DFT results

Crystal	Space group	Theory	Remark	Formation energy referenced to the F-43m phases of MnCoAlSi and MnNiAlSi [meV/atom]
cubic Al<sub>4</sub>Ni<sub>3</sub>CoMn<sub>4</sub>Si<sub>4</sub>	P-43m, cubic	PBEsol	doubtful: it includes the strain energy of another functional's geometry	-19.39